DFT results

monoclinic ZnSiPSb [No. 9], (001) biaxial strain, ε_∥ = +1.5%, ε_⊥ = 0 by GGA-PBEsol → E(ε) − E(0) 4.905 meV per atom, mean in-plane stress σ_∥ (positive = tensile) 2.256 GPa
orthorhombic Y-Zn-In compound Y2ZnIn [No. 38] by HSE12 → volume per atom 25.9 Å³ per atom
Mg3HgO4 [C2/m] by HLE17 → calculated electronic band gap 1.77 eV
orthorhombic Ge3HfO8 [No. 65] by HSE06 hybrid DFT → calculated E_g^dir 3.864 eV
tetragonal BaIr2BAs [No. 107] by PET-OMat-S (machine-learned potential) → volume per atom 19.9 Å³ per atom
Cr2MoRh9 [P-3m1] by PET-OMat-S (machine-learned potential) → volume per atom 13.9 Å³ per atom
trigonal CsNaSeF6 [No. 149] by TASK (remark: doubtful) → electron effective mass m* 3.89 mₑ
zircon DyVO4 by r2SCAN meta-GGA → heat of formation -3.25 eV/atom